First-principles data

HfO2(-111) (monoclinic, chlorinated, terminal Cl 2.3/nm², bridging Cl 6.9/nm²), reaction Cl* + Hf(NEtMe)4 → NEtMe* + HfCl(NEtMe)3 (Hf(NEtMe)4 = tetrakis(ethylmethylamido)hafnium), 1.31 nm² cell; optB88-vdW//r2SCAN+rVV10 (remark: r2SCAN+rVV10 missed its lab check on barriers; includes the strain of a crowded layer); activation barrier relative to the adsorbed state: 1.45 eV; transition-state level, with the zero of energy at the separated reactants: 0.40 eV